Q: What does r2SCAN+rVV10 give for one N2 molecule in a-ZrO2 (solute at rest in its lowest-energy site in one amorphous cell, centred 2.06 Å from the nearest atom of the solute-free host, minimum solute–host separation r(N–O) = 2.41 Å) (remark: a learned potential made the glass; bonds of the glass change; for the intact gas, which may also react with the glass)?
A: The rigid-host harmonic ω_max of the guest is 2450 1/cm, the ω_harm of the guest (2nd highest mode, fixed host) is 330 1/cm, the harmonic wavenumber ν̃ of the 3rd highest guest mode in a rigid glass matrix is 290 1/cm, the guest harm. vib. freq. (4th highest, glass fixed) is 250 1/cm, the guest harm. vib. freq. (5th highest, glass fixed) is 210 1/cm and the guest harm. vib. freq. (6th highest, glass fixed) is 170 1/cm.

Task: estimate the transition-state theory with Eckart tunneling on PBE0-D3(BJ)//ωB97X-D3(BJ) result for the gas-phase abstraction NbI5 + CH3 → NbI4 + CH3I (remark: not checked against measurements; overstated, as the saddle lies below the reactants).
Answer: log10 of the high-pressure-limit rate constant (cm³ molecule⁻¹ s⁻¹) at 100 °C -11.2, log10 of the high-pressure-limit rate constant (cm³ molecule⁻¹ s⁻¹) at 200 °C -11.3, log10 of the high-pressure-limit rate constant (cm³ molecule⁻¹ s⁻¹) at 300 °C -11.4 and log10 of the high-pressure-limit rate constant (cm³ molecule⁻¹ s⁻¹) at 400 °C -11.4

Task: estimate the r2SCAN meta-GGA result for P63mc ZnO containing 1.2×10²¹ cm⁻³ of Lu_Zn substitutional defects (2.78% of Zn sites) (periodic arrangement of neutral dopant atoms, cell size and shape as in the undoped r2SCAN bulk) (remark: the same calculation in HSE06 missed its lab check).
Answer: spin-orbit-induced relative change in m*_opt of the undoped host at equivalent rigid-band electron doping 0.0 %

Task: estimate the r2SCAN ΔSCF on r2SCAN+rVV10 geometries result for a Cl atom (bonded to Mo) of intact adsorbed MoCl5 on bare W(110) (coverage 0.88 per nm²) (remark: not checked against measurements; may be in another magnetic state; at best metastable, as a reacted form is lower; a charge-transfer final state, so the main line may lie higher).
Answer: Cl 2p3/2 binding energy shift relative to Cl bonded to H in gas-phase HCl (work function of the adsorbate-free surface added) -5.58 eV and screening term in ΔE_B(Cl 2p3/2) relative to H-bound Cl in HCl(g), with the adsorbate-free work function φ added to the Fermi-referenced E_B -3.83 eV

Q: What does r2SCAN meta-GGA give for orthorhombic tungsten(IV) telluride (r2SCAN-optimized geometry with lattice parameters a < b < c) (remark: without dispersion, so weakly bound layers or chains may lie too far apart; its Fermi surface is small, so slight doping could change this greatly)?
A: The ballistic-limit conductance per cross-sectional area, current crossing the (001) plane is 0.0148 ×10¹⁵ S/m², the ballistic-limit conductance per cross-sectional area, current crossing the (100) plane is 0.0389 ×10¹⁵ S/m², the ballistic-limit conductance per cross-sectional area, current crossing the (010) plane is 0.0439 ×10¹⁵ S/m², the ballistic-limit conductance per cross-sectional area, current crossing the (110) plane is 0.0398 ×10¹⁵ S/m², the ballistic-limit conductance per cross-sectional area, current crossing the (101) plane is 0.0381 ×10¹⁵ S/m² and the ballistic-limit conductance per cross-sectional area, current crossing the (011) plane is 0.0410 ×10¹⁵ S/m².

Task: estimate the PBEsol ΔSCF on r2SCAN+rVV10 geometries result for a C atom (in C2H5Zn; bonded to 2 H, C and Zn) of the adsorbed product of the step O-H* + ZnEt2 → O-ZnEt* + C2H6 on hydroxylated wurtzite ZnO(0001), with 5.6 bridging OH per nm² (coverage 0.92 per nm²) (remark: not checked against measurements; the slab has an unscreened polarization field; the product may have lower forms).
Answer: core-level C 1s binding-energy shift (relative to C bonded to 2 H, C and Zn in gaseous ZnEt2) -2.32 eV

Q: What does r2SCAN+rVV10 give for the reaction P(SiH3)3(g) + Cl* → P(SiH3)2* + SiH3Cl(g) (exchange with a surface group; the two bonds swap partners) at a surface Si atom on Si(110) surface covered with adsorbed chlorine (surface supercell of 1.25 nm²) (remark: includes the strain of a crowded layer)?
A: The P–Si distance for the bond formed in the reaction, in the product is 2.33 Å.

Q: What does binary-encounter-Bethe (BEB) theory on Hartree-Fock orbitals with an ωB97M-V threshold give for gaseous AlF (name: aluminium monofluoride) (remark: not checked against measurements)?
A: The total electron ionization cross section at 70 eV is 3.94 Å², the total electron ionization cross section at 100 eV is 3.78 Å², the total electron ionization cross section at 200 eV is 3.01 Å², the total electron ionization cross section at 500 eV is 1.80 Å² and the total electron ionization cross section at 1000 eV is 1.10 Å².

Task: estimate the r2SCAN ΔSCF on r2SCAN+rVV10 geometries result for a C atom (bonded to 3 H and N; one of 2 alike) of intact adsorbed HNMe2 on O-covered Mo(110) (0.50 ML, threefold sites, 2×1) (surface coverage 0.89 nm⁻²) (remark: not checked against measurements).
Answer: core-level C 1s binding-energy shift (relative to C bonded to 3 H and N in gaseous HNMe2, after adding the adsorbate-free surface's work function) -0.57 eV, initial-state part of the C 1s shift (relative to C bonded to 3 H and N in gaseous HNMe2, after adding the adsorbate-free surface's work function) 1.65 eV and final-state (screening) part of the C 1s shift (relative to C bonded to 3 H and N in gaseous HNMe2, after adding the adsorbate-free surface's work function) -2.22 eV

Q: What does transition-state theory on optB88-vdW//r2SCAN+rVV10 give for the reaction Ru(tmm)(CO)3 → C7H5O3Ru* + H* (by C-H scission; Ru(tmm)(CO)3 = tricarbonyl(trimethylenemethane)ruthenium) at a full inhibitor layer of butylamine (bound by BuNH2 → C4H10N* + ½ H2; 2.5 per nm²) on bare Ru(0001) (1.57 nm² cell, gas at 10 Pa) (remark: not checked against measurements; assumes that the H is carried off; the inhibitors move aside, over an unknown barrier; with estimated vibrations)?
A: The log₁₀ of the net reaction rate per surface site (s⁻¹) at 150 °C, side reactions ignored is 0.4, the log₁₀ of the net reaction rate per surface site (s⁻¹) at 250 °C, side reactions ignored is 0.1 and the log₁₀ of the net reaction rate per surface site (s⁻¹) at 350 °C, side reactions ignored is -0.1.

Q: What does r2SCAN+rVV10 on r2SCAN geometries give for an additional potassium atom in the amorphous Si3N4 matrix (in charge state +1, E_F = (E_VBM + E_CBM)/2, averaged over the most favourable site per cell) (remark: not checked against measurements; a learned potential made the glass; the guest binds to a flaw of the glass in some cells; the glass settled further in some cells)?
A: The insertion energy relative to bulk K is -0.92 eV and the dissolution energy with respect to a free K atom is -1.84 eV.

Q: What does HSE06 hybrid DFT give for the (H_{i} + F_{O}) complex in alpha-aluminum(III) oxide (minimum-energy configuration at every charge state) (remark: it may have changed its form; not checked against measurements)?
A: The E_form(ε_biax = -2%) − E_form(ε_biax = 0), (001) plane, q = 0 is 162 meV and the E_form(ε_biax = +2%) − E_form(ε_biax = 0), (001) plane, q = 0 is -496 meV.

Q: What does LAK on r2SCAN geometries give for an O atom (neighbours Zn at 1.98 Å (which has 4 O), In at 2.06 Å (5 O), In at 2.10 Å (5 O); 2.53 Å from the defect) at an O vacancy (charge 0; the missing O was bonded to 2 In and 2 Zn; nearest metals In at 2.0 Å, Zn at 2.0 Å, Zn at 2.1 Å, In at 2.4 Å and Zn at 3.4 Å) in a-InZnO (In:Zn = 1:2) (remark: such values missed their lab check; a learned potential made the glass; it may ionize in a larger cell)?
A: The nuclear quadrupole coupling constant C_Q of ¹⁷O is 5.22 MHz and the quadrupolar asymmetry is 0.64.

Q: What does ωB97M-V//ωB97X-D3(BJ) give for the gas-phase ion-pair formation e⁻ + CF3C≡CF → C3F3⁺ + F⁻ + e⁻ (parent molecule: tetrafluoropropyne) (remark: not checked against measurements)?
A: The thermochemical onset at 0 K is 9.66 eV.

Task: estimate the r2SCAN-D4//ωB97X-D3(BJ) result for the gas-phase dissociation MoO2Cl2(py) → MoO2Cl(py) + Cl (py: pyridine) (remark: not checked against measurements).
Answer: dissociation energy at 0 K 3.45 eV

Q: What does DFT (PBEsol) give for ScNi2Si2 [I4/mmm] (r2SCAN structure)?
A: The ballistic-limit conductance per cross-sectional area, current crossing the (001) plane is 0.979 ×10¹⁵ S/m², the ballistic-limit conductance per cross-sectional area, current crossing the (100) plane is 0.736 ×10¹⁵ S/m², the ballistic-limit conductance per cross-sectional area, current crossing the (110) plane is 0.697 ×10¹⁵ S/m², the ballistic-limit conductance per cross-sectional area, current crossing the (101) plane is 0.784 ×10¹⁵ S/m² and the ballistic-limit conductance per cross-sectional area, current crossing the (111) plane is 0.727 ×10¹⁵ S/m².

Task: estimate the r2SCAN-D4//ωB97X-D3(BJ) result for the gas-phase EI fragmentation SbCl5 + e⁻ → [SbCl4]⁺ + Cl + 2e⁻ (remark: not checked against measurements).
Answer: thermochemical onset at 0 K 10.68 eV

Task: estimate the CCSD(T)//ωB97X-D3(BJ) result for the gas-phase dissociative electron attachment e⁻ + SrCl2 → SrCl⁻ + Cl (remark: not checked against measurements).
Answer: thermochemical onset at 0 K 3.61 eV

Task: estimate the ωB97M-V/SMD//B3LYP-D4 result for Si–O bond cleavage in Si(OH)F2-OSi(OH)3 (a cluster model of SiO2) by HF together with H3O⁺ in aqueous solution (microsolvated by 3 additional H2O, c(preassociated etchant) = 1 mol/L, associative path) (remark: this method missed its lab check).
Answer: ΔG‡(25 °C, largest rise from reactants or any earlier minimum) 36.5 kJ/mol and decadic logarithm of the Eyring–Polanyi rate per bond in s⁻¹ at 25 °C with the pre-formed etchant complex at 1 mol dm⁻³ 6.4

Task: estimate the rev-vdW-DF2 result for MeCp adsorbed on Ir(111).
Answer: total net Bader charge summed over the adsorbate atoms -0.06 e, ΔΦ_ads at an area of 1.03 nm² per adsorbate -1.22 eV and highest harmonic wavenumber of the adsorbate 3095 1/cm

Q: What does B2GP-PLYP-D3(BJ)//ωB97X-D3(BJ) give for the gas-phase reaction e + InF2I → InFI + F⁺ + 2e (remark: not checked against measurements)?
A: The thermochemical onset at 0 K is 21.71 eV.

Q: What does PBEsol on rescaled r2SCAN geometries give for a free-standing 1.04 nm thick (100) film of RhAl [Pm-3m] (7 atomic layers, both faces Al-terminated) (remark: the relaxation wasn't fully converged; functionals differ widely on its moments)?
A: The maximum atomic magnetic moment is 0.05 Bohr magnetons, the minimum local magnetic moment (negative if antiparallel to the largest) is 0.00 Bohr magnetons and the sum of local magnetic moments per 7-atom cell is 0.16 Bohr magnetons.

Q: What does PBEsol on rescaled r2SCAN geometries give for a free-standing 1.14 nm thick (100) film of elemental rhodium (Rh) [Fm-3m, #225] (6 atomic layers thick, top surface covered by an ordered hydrogen overlayer at 6.9 atoms nm⁻²)?
A: The DOS at E_F per conductor atom is 1.24 states/(eV atom).

Q: What does collision theory for hard spheres 5 Å across give for the gas-phase reaction CH3CH2SH + Si(O)(OSiH3)3 → CH3CHSH + Si(OH)(OSiH3)3 (second reactant: a molecular model of a non-bridging oxygen, which is an Si-O radical; surface modeled: silica) (remark: not checked against measurements; no saddle was found, and the real rate may be far lower; a second search found a slower path, over a saddle)?
A: The upper limit to log₁₀ k at 100 °C (high-pressure limit, k in cm³ molecule⁻¹ s⁻¹) is -9.5, the upper limit to log₁₀ k at 200 °C (high-pressure limit, k in cm³ molecule⁻¹ s⁻¹) is -9.4, the upper limit to log₁₀ k at 300 °C (high-pressure limit, k in cm³ molecule⁻¹ s⁻¹) is -9.4 and the upper limit to log₁₀ k at 400 °C (high-pressure limit, k in cm³ molecule⁻¹ s⁻¹) is -9.4.